HSE06 on r²SCAN geometries run on a-InGaZnO₄ at a low density of 5.53 g/cm³, In atom (neighbours O at 2.13, 2.13, 2.16 and 2.20 Å; nearest metal Zn at 2.82 Å; 3.67 Å from the defect) with the most spin in its sphere at an O vacancy holding one H (charge 0; as H on metal; the missing O was bonded to 1 In, 2 Ga and 1 Zn; nearest metals Ga at 1.8 Å, In at 2.5 Å, Ga at 2.6 Å, Zn at 2.6 Å and Zn at 3.3 Å) (remark: a learned potential made the glass; it may ionize in a larger cell; this form is never the stable one in HSE06) finished: net s spin on the atom (in its PAW sphere) = 0.173 electrons, net p spin on the atom (in its PAW sphere) = 0.099 electrons, net d spin on the atom (in its PAW sphere) = 0.005 electrons